Within DFT (r2SCAN), InAl5N6 (indium aluminum nitride) (P31m, no. 157) is found to have a Debye temperature ΘD from the average sound velocity of 788.5 K.
CrAu3 intermetallic (Pm-3m, no. 221) was studied in DFT (PBEsol), where its Debye temperature ΘD from the average sound velocity equals 166.7 K.
Within PET-OMat-S (machine-learned potential), NbV2Au9 (P-3m1) is found to have a Debye temperature ΘD from the average sound velocity of 126.3 K.
Within DFT (PBEsol), CSi7 (Pmm2, no. 25) is found to have a Debye temperature ΘD from the average sound velocity of 666.8 K.
Zn4BeSSe4 (R3m, no. 160) was studied in DFT (PBEsol), where its Debye temperature ΘD from the average sound velocity equals 310.5 K.
Within MACE-MPA-0 (machine-learned potential), FeCu5Pt2 (I4/mmm) (remark: not the ground state) is found to have a Debye temperature ΘD from the average sound velocity of 304.9 K.
Within DFT (PBEsol), Ti2Ta3 intermetallic (C2/m, no. 12) is found to have a Debye temperature ΘD from the average sound velocity of 258.2 K.
Within hybrid DFT (HSE06), ZrIr2Pd intermetallic (P4/mmm, no. 123) is found to have a Debye temperature ΘD from the average sound velocity of 408.6 K.
Within DFT (PBEsol), Ba2HfSe4 (barium hafnium selenide) (I4/mmm, no. 139) is found to have a Debye temperature ΘD from the average sound velocity of 219.8 K.
Within DFT (PBEsol), ordered Ge0.5Si0.5C (R3m, no. 160) is found to have a Debye temperature ΘD from the average sound velocity of 880.6 K.
Within DFT (PBEsol), BaNiCu intermetallic (P-6m2, no. 187) is found to have a Debye temperature ΘD from the average sound velocity of 229.2 K.
Within DFT (PBEsol), Mo3RhAl4 intermetallic (Cmmm, no. 65) is found to have a Debye temperature ΘD from the average sound velocity of 441.9 K.